Simulation summary

| Compound | Space group | System | lab value | Theory | Remark | Result |
|---|---|---|---|---|---|---|
| tetragonal Zr9S2 | #141 | at T = 600 K | - | r²SCAN | metallic, and in good metals electrons carry most of the heat; the lattice part leaves out scattering by electrons, so may be too high | κ_lat (a axis) 2.4 W/m·K; κph ∥ b 2.4 W/m·K; lattice thermal conductivity κl in the c direction 2.1 W/m·K |
| mackinawite (FeS) | #129 | at T = 300 K | FeS (phase not stated): thermal conductivity 1.05 W/(m K) | r²SCAN+rVV10 | - | κ_lat (a axis) 15 W/m·K; κph ∥ b 15 W/m·K; lattice thermal conductivity κl in the c direction 2.1 W/m·K |
| orthorhombic PdTiO4 | #65 | at T = 600 K | - | r²SCAN | - | κ_lat (a axis) 5.9 W/m·K; κph ∥ b 5.8 W/m·K; lattice thermal conductivity κl in the c direction 13 W/m·K |
| monoclinic Ba2CaUO6 | #14 | at T = 300 K | - | r²SCAN | - | κ_lat (a axis) 1.6 W/m·K; κph ∥ b 1.6 W/m·K; lattice thermal conductivity κl in the c direction 1.4 W/m·K |
| tetragonal ZnNi2O4 | #88 | at T = 300 K | - | r²SCAN+U | - | κ_lat (a axis) 21 W/m·K; κph ∥ b 21 W/m·K; lattice thermal conductivity κl in the c direction 23 W/m·K |
| orthorhombic CaIn2O4 | #63 | at T = 300 K | - | r²SCAN | - | κ_lat (a axis) 8.6 W/m·K; κph ∥ b 6.9 W/m·K; lattice thermal conductivity κl in the c direction 5.9 W/m·K |
| 6H-perovskite Ba3MgSb2O9 | - | at T = 300 K | - | r²SCAN | - | κ_lat (a axis) 3.1 W/m·K; κph ∥ b 3.1 W/m·K; lattice thermal conductivity κl in the c direction 3.4 W/m·K |
| monoclinic Sr2YbTaO6 | #14 | at T = 600 K | - | r²SCAN | - | lattice thermal conductivity 2.0 W/m·K; isotopically pure lattice thermal conductivity 2.0 W/m·K; polycrystalline lattice thermal conductivity (100 nm grain size) 1.8 W/m·K; lattice thermal diffusivity 0.72 mm²/s; isochoric volumetric heat capacity 2.83 MJ/(m³ K); heat-capacity-weighted mean anharmonic linewidth relative to frequency (%) 6.7 |